Simulation summary

At the r²SCAN level, DyMg5Sb4 in P-3m1 shows a heat of formation of -0.62 eV atom⁻¹.
At the r²SCAN level, Sm2Co5B4 in Fmmm (remark: 4f levels left out) shows a calculated energy gap of 0.00 eV.
At the r²SCAN level, the Cu3In (100) surface in Pmmn shows a surface energy γ of 1.17 J/m2.
According to a search for surface states (r2SCAN), ZnIn2SnO6 in R3 (remark: may differ on a face or cut of like energy; a learned potential puts a cut that couldn't be used 0.26 J/m² lower) has a surface band gap (semilocal DFT) of 1.09 eV.
According to r2SCAN+rVV10, Mg4Mo2O9 in P-3c1 has a bulk modulus B0 of 169 GPa.
According to r²SCAN, Ho3Cu3Sb4 in I-43d has a bulk modulus B0 of 85 GPa.
At the r2SCAN+U+rVV10 level, Li4Ni3Sn(PO4)4 in Pm shows a heat of formation of -2.20 eV atom⁻¹.
According to r²SCAN, ZrAsSe in P4/nmm has a calculated energy gap of 0.00 eV.